crystal  space group  case  method  remark  result
reaction WOCl2⁺(g) → WOCl⁺(g) + Cl(g)  -  -  ωB97M-V//ωB97X-D3(BJ)  not checked against measurements  dissociation energy at 0 K 4.42 eV
gaseous C2H5I  -  name: iodoethane  ωB97X-D3(BJ)  -  net Hirshfeld charge on the CH3 fragment 0.02 e; net Hirshfeld charge on the CH2 fragment 0.02 e; Hirshfeld charge q(I) -0.04 e
silanol-terminated SiO2 (α-cristobalite, (101) face) with 4.9 single ≡Si–OH sites per nm²  -  N atom (in C6H19GaN3; bonded to H, 2 C and Ga; donating an H bond to O) of reacted Ga(NMe2)3 (turned into C6H19GaN3 (with H from the slab, on O)), adsorption density 0.61 nm⁻²  HSE06 ΔSCF on r2SCAN+rVV10 geometries  not checked against measurements; other products may be lower  core-level N 1s binding-energy shift (relative to N bonded to 2 C and Ga in gaseous Ga(NMe2)3) 2.94 eV
Nb  Im-3m  free-standing 0.99 nm diameter [111] nanowire, 12 atoms per repeat  PBEsol on rescaled r2SCAN geometries  the relaxation wasn't fully converged; functionals differ widely on its moments  N(EF) 1.56 states/(eV atom)
the MnP-type NiSi(010) / 15.8 O atoms per nm² / MnP-type NiSi(010) junction  -  listed from the bottom up, close-packed rows parallel  PBEsol  the same calculation in r2SCAN missed its lab check; an idealized interface; the parted faces rebuild; a lower structure may exist  separation energy per unit area at the weakest plane 0.87 J/m2
amorphous Si3N4 surface with 4.3 NH2 nm⁻² and 4.3 NH nm⁻²  -  reaction N-H* + HfCl4 → N-HfCl3* + HCl, supercell area of 1.16 nm²  rev-vdW-DF2//r2SCAN+rVV10  r2SCAN+rVV10 missed its lab check on barriers; its edge-sharing tetrahedra may be unusually reactive; one patch of a glass that a learned potential made; the slab has a lower form  Ea from the adsorbed state 0.77 eV; transition-state energy referenced to the reactants at infinite separation -1.07 eV
bare TiN(100) surface  -  MoO2Cl2 adsorbed on a full inhibitor layer of hexamethyldisilazane (bound by SiMe3(NHSiMe3) → Si2C6H18N* + ½ H2; 1.7 per nm²), less one molecule per cell,, supercell area of 1.78 nm²  transition-state theory on optB88-vdW//r2SCAN+rVV10  not checked against measurements; its electronic state is in doubt; with estimated vibrations  kB T² d ln k_des/dT for molecular desorption at 400 °C 4.51 eV; log10[k_des,mol (s⁻¹)] at 250 °C -24.3; log10[k_des,mol (s⁻¹)] at 400 °C -14.6; log10[k_des,mol (s⁻¹)] at 550 °C -8.5
1 ML H(fcc)/Co(0001)  -  reaction HfCl4 → HfCl3* + Cl*, supercell area of 0.84 nm²  optB88-vdW//r2SCAN+rVV10  not checked against measurements  adsorbed-product state energy with respect to the isolated reactants 0.41 eV
phosphosilicate glass (P/Si molar ratio 0.125, simulated as Si32P4O74)  -  reaction Si-O + HCl → Si-Cl + H-O of one molecule with one Si-O bond, one typical bond, r = 1.61 Å, θ(Si–O–Si) = 158°, nearest neighbors of attacked Si: 4 O, of leaving O: 2 Si  rev-vdW-DF2 on r2SCAN+rVV10 geometries  not checked against measurements; the glass is a bond-switching model  ΔE(free molecule + empty glass → pre-reaction complex) -0.24 eV
O dangling bond with a single Hf back neighbor near the interface of an amorphous HfO2 film on monolayer WS2  -  2.0 Å into the a-HfO2 from interface 1  HSE06+D3(BJ)  one site in one model  M_tot (spin) for charge state -1 0.00 Bohr magnetons; closest-neighbor bond length of the O atom, to Hf, charge state -1 1.886 Å; IAO charge of the O atom, charge state -1 -0.73 e
an isolated pair of neutral He and Kr atoms  -  lowest electronic state found, classical scattering by the repulsive part of the potential, by centre-of-mass energy  scalar-relativistic MP2  the same calculation in r2SCAN missed its lab check on noble gases' repulsion below 80 eV; less sure, as one determinant describes the pair poorly  transport cross section at 100 eV 1.64 Å²; transport cross section at 300 eV 0.764 Å²; transport cross section at 1000 eV 0.276 Å²; transport cross section at 3000 eV 0.0969 Å²
a Si dangling bond (backed by three Si) with added F near the interface of SiO2 on Si(001) (model 3)  -  0.9 Å into the Si from interface 2  HISS  one site in one model; the site was built around H, so may be tight; a lower structure may be missing; not checked against measurements  energy gain on capture of a free F atom (positive if bound) without change of the charge state 0 5.61 eV; binding energy relative to an isolated F atom with the Fermi level at the Si valence band maximum (positive = bound) 5.61 eV; fluorine binding energy referenced to the free atom for a Fermi level in the middle of the silicon band gap (positive when bound) 5.61 eV; BE relative to gas-phase atomic F (EC − EF = 0 in Si, positive = favorable binding) 5.48 eV